First-principles data

c(4×4)α reconstruction of clean GaAs(001), reaction Si2H6(g) → SiH3* + SiH3* (dissociative adsorption; SiH3 goes to the Ga atom and SiH3 to the As atom) at the two atoms of one dimer (bare Ga and bare As), the dimer is the middle one of its block, 1.28 nm² cell by r2SCAN+rVV10 => TS distance between the Si and Ga atoms that become bonded 2.46 Å, TS distance between the Si and As atoms that become bonded 2.72 Å, TS bond length of the Si–Si bond that is cleaved 3.19 Å, lower bound on ν_imag at the transition state 66 1/cm